Calculations on B2CaPd8Y (P-31m) with TM yield a density of states within about 0.4 eV of the Fermi level of 0.313 states/eV per atom.
Calculations on Sb substituting for P in U2PN2 (P-3m1) (1 in 6) with PET-OMat-S (machine-learned potential) yield a substitution energy of 2.0 eV.